First-principles data

We ran RPBE ΔSCF on r²SCAN+rVV10 geometries on a surface Al atom (bonded to 6 Ni and 3 Al, and to C of the adsorbate; 0.1 Å below the adsorbate-free surface's top heavy atom) beside reacted hexafluorobutadiene (split into 2 × F (on Al) and C4F4 (on Al and Ni)) on pristine NiAl(110) (adsorbed at an areal density of 1.08/nm²) (remark: its lab check passed, but had no case like this; its calibration, in a metal, may not carry over; other products may be lower) and found that its Fermi-referenced Al 2p3/2 XPS binding energy calibrated to a single measured peak is 72.72 eV.

When an Al atom (in AlCl2; bonded to 2 Cl, and to 2 N and Al of the surface) of reacted AlCl3 (split into AlCl2 (on Al and N) and Cl (on Al)) on pristine AlN(10-10) (adsorbed at an areal density of 1.08/nm²) is calculated with r²SCAN ΔSCF on r²SCAN+rVV10 geometries (remark: its lab check passed, but had no case like this; its calibration, in a metal, may not carry over; other products may be lower), the Al 2p3/2 core-level binding energy (CLBE, from the surface's pre-adsorption vacuum level, aligned to one measured peak) is 79.89 eV.

We ran PBEsol ΔSCF on r²SCAN+rVV10 geometries on a surface Al atom (bonded to 3 O, and to Cl of the adsorbate; 0.4 Å above the adsorbate-free surface's top heavy atom; one of 3 alike) beside reacted NbCl5 (split into Cl4Nb (on Al and O) and Cl (on Al)) on bare α-Al2O3(0001) (coverage 0.73 per nm²) (remark: its lab check passed, but had no case like this; its calibration, in a metal, may not carry over; other products may be lower) and found that its Al 2p3/2 core-level binding energy (CLBE, from the surface's pre-adsorption vacuum level, aligned to one measured peak) is 78.84 eV.

When an Al atom (bonded to 3 N of the surface) of reacted AlMe2Cl (split into Al (on N), 2 × CH3 (on Si) and Cl (on Si)) on beta-Si3N4 (0001) (clean surface) (adsorbed at an areal density of 0.67/nm²) is calculated with PBEsol ΔSCF on r²SCAN+rVV10 geometries (remark: its lab check passed, but had no case like this; the surface is metastable, as it has a lower form; its calibration, in a metal, may not carry over; other products may be lower), the Al 2p3/2 core-level binding energy (CLBE, from the surface's pre-adsorption vacuum level, aligned to one measured peak) is 80.23 eV.

We ran r²SCAN ΔSCF on r²SCAN+rVV10 geometries on an Al atom (in CH3AlCl; bonded to Cl and C, and to O and 2 Ir of the surface) of reacted AlMe2Cl (split into CH3AlCl (on Ir and O) and CH3 (on O)) on Ir(111), with a quarter layer of O in fcc hollows (2×2) (coverage 0.98 per nm²) (remark: its lab check passed, but had no case like this; its calibration, in a metal, may not carry over; other products may be lower) and found that its Fermi-referenced Al 2p3/2 XPS binding energy calibrated to a single measured peak is 73.45 eV.

We ran r²SCAN ΔSCF on r²SCAN+rVV10 geometries on an Al atom (in C3H7AlO; bonded to O, and to 2 O of the surface) of the adsorbed product of the step O-AlMe(OiPr)* + H → O-Al(OiPr)* + CH4 (earlier: AlMe2(OiPr) monomer binds at O-H and loses Me as CH4) on (101)-oriented α-cristobalite SiO2 with a single-silanol surface concentration of 4.9 × 10¹⁴ cm⁻² (adsorbed at an areal density of 0.61/nm²) (remark: its lab check passed, but had no case like this; its calibration, in a metal, may not carry over; the product may have lower forms) and found that its Al 2p3/2 core-level binding energy (CLBE, from the surface's pre-adsorption vacuum level, aligned to one measured peak) is 80.02 eV.

When an Al atom (bonded to O and 2 C, and to 2 Rh of the surface) of intact adsorbed AlMe2(OiPr) on bare Rh(111) surface (adsorbed at an areal density of 1.01/nm²) is calculated with RPBE ΔSCF on r²SCAN+rVV10 geometries (remark: its lab check passed, but had no case like this; partly dissociated, with a bond stretched by over 18%; its calibration, in a metal, may not carry over; at best metastable, as a reacted form is lower), the Fermi-referenced Al 2p3/2 XPS binding energy calibrated to a single measured peak is 72.81 eV.

We ran r²SCAN ΔSCF on r²SCAN+rVV10 geometries on an Al atom (bonded to 3 Cl, and to N of the surface) of intact adsorbed AlCl3 on NH2/H-terminated Si(100)-(2×1) (one of each per dimer, all NH2 on the same side of the dimer row) (adsorbed at an areal density of 0.85/nm²) (remark: its lab check passed, but had no case like this; its calibration, in a metal, may not carry over) and found that its Al 2p3/2 core-level binding energy (CLBE, from the surface's pre-adsorption vacuum level, aligned to one measured peak) is 79.17 eV.

When a surface Al atom (bonded to 6 Ru and 3 Al, and to 2 C and Ru of the adsorbate; 0.1 Å below the adsorbate-free surface's top heavy atom) beside intact adsorbed tricarbonyl(1,3-cyclohexadiene)ruthenium on pristine RuAl(110) (adsorbed at an areal density of 1.00/nm²) is calculated with r²SCAN ΔSCF on r²SCAN+rVV10 geometries (remark: its lab check passed, but had no case like this; its calibration, in a metal, may not carry over), the Fermi-referenced Al 2p3/2 XPS binding energy calibrated to a single measured peak is 72.40 eV.

When a surface Al atom (bonded to 7 Al, and to O of the adsorbate; 0.3 Å above the adsorbate-free surface's top heavy atom) beside intact adsorbed MoO2Cl2 on bare Al(111) (coverage 0.91 per nm²) is calculated with PBEsol ΔSCF on r²SCAN+rVV10 geometries (remark: its lab check passed, but had no case like this; partly dissociated, with a bond stretched by over 18%; at best metastable, as a reacted form is lower), the Fermi-referenced Al 2p3/2 XPS binding energy calibrated to a single measured peak is 72.77 eV and the Al 2p3/2 CLS relative to the substrate component is 0.12 eV.

When an Al atom (bonded to 3 Cl, and to 2 O of the surface) of intact adsorbed AlCl3 on bare non-crystalline InGaZnO4 (adsorbed at an areal density of 0.86/nm²) is calculated with r²SCAN ΔSCF on r²SCAN+rVV10 geometries (remark: its lab check passed, but had no case like this; one small patch, and a learned potential made the glass; its calibration, in a metal, may not carry over), the Al 2p3/2 core-level binding energy (CLBE, from the surface's pre-adsorption vacuum level, aligned to one measured peak) is 80.74 eV.

We ran PBEsol ΔSCF on r²SCAN+rVV10 geometries on an Al atom (bonded to 3 C, and to 3 Mo of the surface) of intact adsorbed AlMe3 on bare Mo(110) (coverage 0.89 per nm²) (remark: its lab check passed, but had no case like this; its calibration, in a metal, may not carry over; at best metastable, as a reacted form is lower) and found that its Fermi-referenced Al 2p3/2 XPS binding energy calibrated to a single measured peak is 72.20 eV.